CuPt-ordered InP0.5As0.5 [R3m], under uniaxial strain of -0.5% in the [0001] direction | DFT-PBE | lowest Γ-point phonon frequency excluding acoustic modes (imaginary reported as negative): 47.12 cm⁻¹
TiV3O8 [C2/m], shear strain of +2.25% between the [100] and [010] directions | DFT (LDA) | mean density of states in a window of roughly ±0.4 eV centred on E_F: 0.566 states/eV per atom | near-E_F spin polarization: 56.46 % | maximum local spin moment: 0.871 μ_B
SbVN2Cl2, two-dimensional (2D) nanosheet, biaxial strain ε_∥ = +1.6% | CHGNet 0.3.0 (machine-learned potential) | strain-induced change in total energy: 3.012 meV per atom | mean normal membrane stress (tension positive): 1.631 N/m
YSc2Al3N6 [C2/m], ε_biax = +2% in the (001) plane, all other strains zero | PET-OMAD-S (machine-learned potential) | strain-induced change in total energy: 12.56 meV per atom | average in-plane stress (tensile positive): 9.317 GPa
HfSi [Cmmm] | DFT-r2SCAN | lowest Γ-point phonon frequency excluding acoustic modes (imaginary reported as negative): 93.89 cm⁻¹
AgCuAl [P3m1], under uniaxial strain of -2.4% in the [0001] direction | PET-OMAD-S (machine-learned potential) | strain-induced change in total energy: 4.753 meV per atom | applied uniaxial stress (σ > 0 for tension): -4.436 GPa
ZrBeSi [P6_3/mmc], biaxially strained by +1.5% in the (10-10) plane | revTPSS | strain-induced change in total energy: 6.177 meV per atom | average in-plane stress (tensile positive): 4.604 GPa
Cs2NaCrF6 [R-3m] | PBE+U | lattice parameter a: 6.359 Å | c lattice constant: 30.98 Å; vs experiment: a = 6.231, c = 30.24 Å (12L elpasolite, Cs2NaCrF6 type)